Calculated properties

YAgSe2 (C2/m), (100) in-plane biaxial strain of +3%, no out-of-plane cell relaxation; HSE; theoretical minimum direct energy gap 2.780 eV